{"compound": "Ba2Au", "space_group": "R-3m", "method": "PET-OMAD-S (machine-learned potential)", "shear modulus (VRH average) [GPa]": 6.00, "VRH-averaged elastic modulus E [GPa]": 15.53, "elastic modulus C11 [GPa]": 21.13, "elastic modulus C12 [GPa]": 10.41, "elastic modulus C13 [GPa]": 8.20, "elastic modulus C33 [GPa]": 18.33}
{"compound": "Cu2As", "space_group": "Fm-3m, #225", "method": "PET-OMAD-S (machine-learned potential)", "shear modulus (VRH average) [GPa]": 26.56, "VRH-averaged elastic modulus E [GPa]": 73.93, "elastic modulus C11 [GPa]": 136.1, "elastic modulus C12 [GPa]": 102.5, "elastic modulus C44 [GPa]": 36.08, "isotropic Poisson ratio (VRH)": 0.392}
{"compound": "Zn4Cd3Te7", "space_group": "R3m, #160", "method": "Stillinger-Weber (force field)", "shear modulus (VRH average) [GPa]": 20.59, "VRH-averaged elastic modulus E [GPa]": 54.19, "elastic modulus C11 [GPa]": 84.60, "elastic modulus C12 [GPa]": 37.25, "elastic modulus C13 [GPa]": 31.34, "elastic modulus C33 [GPa]": 74.77}
{"compound": "Al4RhRu3", "space_group": "Pmmm, #47", "method": "MACE-MPA-0 (machine-learned potential)", "shear modulus (VRH average) [GPa]": 128.4, "VRH-averaged elastic modulus E [GPa]": 316.9, "isotropic Poisson ratio (VRH)": 0.234, "longitudinal sound velocity vl (polycrystalline) [km s⁻¹]": 6.857, "polycrystalline transverse sound velocity [km s⁻¹]": 4.043, "Debye temperature from elastic wave velocities [K]": 559.1}
{"compound": "Ta4Ru3Al", "space_group": "P4/mmm", "method": "PET-OMAD-S (machine-learned potential)", "shear modulus (VRH average) [GPa]": 81.92, "VRH-averaged elastic modulus E [GPa]": 217.9, "elastic modulus C11 [GPa]": 366.4, "elastic modulus C12 [GPa]": 116.5, "elastic modulus C13 [GPa]": 171.1, "elastic modulus C33 [GPa]": 272.6}
{"compound": "NbZn3Pt4", "space_group": "I4/mmm", "method": "PET-OMat-S (machine-learned potential)", "shear modulus (VRH average) [GPa]": 48.49, "VRH-averaged elastic modulus E [GPa]": 133.7, "highest Γ-point phonon frequency of the simulation cell [cm^-1]": 225.0, "enthalpy of mixing ΔH_mix from the P4/mmm end members NbPt and ZnPt [meV per atom]": 152.1, "isotropic Poisson ratio (VRH)": 0.378, "longitudinal sound velocity vl (polycrystalline) [km s⁻¹]": 4.132}
{"compound": "ordered Sn0.3Ge0.6Si0.1", "space_group": "R3m, #160", "method": "PET-OMat-S (machine-learned potential)", "shear modulus (VRH average) [GPa]": 31.55, "VRH-averaged elastic modulus E [GPa]": 78.22, "elastic modulus C11 [GPa]": 95.98, "elastic modulus C12 [GPa]": 29.49, "elastic modulus C13 [GPa]": 23.40, "elastic modulus C33 [GPa]": 106.3}
{"compound": "PtIrW2", "space_group": "Pmmm, #47", "method": "PET-OMat-S (machine-learned potential)", "shear modulus (VRH average) [GPa]": 162.3, "VRH-averaged elastic modulus E [GPa]": 412.3, "isotropic Poisson ratio (VRH)": 0.270, "longitudinal sound velocity vl (polycrystalline) [km s⁻¹]": 5.029, "polycrystalline transverse sound velocity [km s⁻¹]": 2.822, "Debye temperature from elastic wave velocities [K]": 376.0}
{"compound": "ordered Ti0.5Zr0.5Zn", "space_group": "P4/mmm, #123", "method": "DFT (PBEsol)", "shear modulus (VRH average) [GPa]": 53.21, "VRH-averaged elastic modulus E [GPa]": 139.3, "elastic modulus C11 [GPa]": 150.0, "elastic modulus C12 [GPa]": 108.1, "elastic modulus C13 [GPa]": 105.3, "elastic modulus C33 [GPa]": 159.8}
{"compound": "ordered RaBe2As1.5P0.5", "space_group": "Amm2, #38", "method": "PET-MAD-S 1.6 (machine-learned potential)", "shear modulus (VRH average) [GPa]": 36.81, "VRH-averaged elastic modulus E [GPa]": 90.66, "highest Γ-point phonon frequency of the simulation cell [cm^-1]": 531.0, "enthalpy of mixing ΔH_mix from the I4/mmm end members RaBe2P2 and RaBe2As2 [meV per atom]": -1.508, "isotropic Poisson ratio (VRH)": 0.231, "longitudinal sound velocity vl (polycrystalline) [km s⁻¹]": 4.185}
{"compound": "H2InI3Br2", "space_group": "P1, #1", "method": "rVV10", "shear modulus (VRH average) [GPa]": 4.50, "VRH-averaged elastic modulus E [GPa]": 11.58, "highest Γ-point phonon frequency of the simulation cell [cm^-1]": 1925, "enthalpy of mixing ΔH_mix from the P1 end members H2InI5 and H2InBr5 [meV per atom]": 8.259, "isotropic Poisson ratio (VRH)": 0.288}
{"compound": "ordered In0.25Al0.75P0.75Sb0.25", "space_group": "P3m1, #156", "method": "MACE-MPA-0 (machine-learned potential)", "shear modulus (VRH average) [GPa]": 32.40, "VRH-averaged elastic modulus E [GPa]": 84.71, "elastic modulus C11 [GPa]": 115.5, "elastic modulus C12 [GPa]": 55.98, "elastic modulus C13 [GPa]": 44.92, "elastic modulus C33 [GPa]": 136.2}